polar orthorhombic ZrO₂ (space group Pca2₁), (101) epitaxial film, in-plane biaxial strain +3% by r²SCAN+rVV10 => Bader charge of Zr (average) 2.69 e, Bader charge of O (average) -1.35 e